Crystal & Space group & Method & Calculated band gap [eV] \\
\hline
CrZn$_2$CdN$_4$ & I$\bar{4}$ & hybrid DFT (HSE06) & 1.41 \\